Crystal; Space group; Case; Functional; Remark; Result
SrLaAlO4; Cmcm, No. 63; -; r2SCAN; -; "shear modulus G 90 GPa; elastic modulus (E) 227 GPa"
Sr2FeTiO6; P4/mmm; neutral O vacancy, O-rich; r2SCAN+U; -; formation enthalpy 0.57 eV
CaHfS3; Pnma, No. 62; -; r2SCAN+rVV10; -; "D_calc 4.92 g cm⁻³; decomposition energy ΔE_d (compound minus competing phases) 29 meV/atom; E_coh 5.68 eV/atom"
Ca7Mn16BeAs16 (010); Pm, No. 6; -; r2SCAN; -; ionisation energy 4.03 eV
Ni11Mn3O16; C2/m, No. 12; -; r2SCAN+U; -; magnetic moment 0.10 μB per atom
Fe3Co; P4/mmm, No. 123; -; r2SCAN; -; bulk modulus B 195 GPa
Mg2HfS4; Cmmm, No. 65; -; r2SCAN+rVV10; -; mean atomic volume 19.9 Å³ per atom
Cd14GeSe16; Cm; -; HSE06; -; calculated E_gap 1.24 eV
Sc4Hf2C5; C2/m, No. 12; -; PBEsol; -; bulk modulus B 140 GPa
ZnBeS2; I-42d, No. 122; -; HSE06 with spin-orbit coupling where it matters, at 300 K; -; hole density-of-states effective mass (HSE06) 1.16 m_e
ordered Mg0.5Hg0.5Se; R-3m, No. 166; -; r2SCAN+rVV10; -; E_form -0.76 eV/atom
Cs4Rb10Si4Te3F24; R-3m, No. 166; -; r2SCAN; -; bulk modulus B 16 GPa
SrCa2B12O21; Pm, No. 6; V_{Ca}^× center; r2SCAN; -; vacancy-induced change in total magnetic moment 2 Bohr magnetons
AuBSe2; I-42d, No. 122; -; HSE06+D3; -; calculated E_gap 1.83 eV
CaRhO3; C2/m; -; r2SCAN; the magnetic order is undecided; magnetic moment 0.20 μB per atom
BeAs2O6; C2/c, No. 15; -; r2SCAN+rVV10; -; magnetic moment 0.00 μB per atom